First-principles data

r²SCAN+rVV10 run on YPd2Si (space group P63/mmc), (10-10) surface, 11.0 Å film (remark: doubtful) finished: electronic density of states near the Fermi level (within about 0.2 eV) = 0.523 states/eV per atom